Crystal, Symmetry, Case, Method, Remark, Surface energy σ [J m-2]
intermetallic CaPdAgZn(11-20), R3m, 6.6 Å film, r²SCAN, -, 0.98
intermetallic Mg3Y3Rh2Zn(10-10), P-62m, 6.4 Å film, SOGGA, doubtful: it includes the strain energy of another functional's geometry, 1.35
ordered AlP0.25As0.75(11-20), P3m1, 9.9 Å film, GGA-PBEsol, -, 0.76
MgY8S4 (magnesium yttrium sulfide), I4/m, "(101) surface, 11.0 Å film", GGA-PBEsol, -, 1.23